First-principles data

Ba4CoCuO6 [#12] was studied in DFT (LDA) (remark: doubtful: it includes the strain energy of another functional's geometry), where its energy of mixing ΔE_mix (reference states: Ba2CuO3 and Ba2CoO3, both in space group Immm) equals -18.08 meV/atom.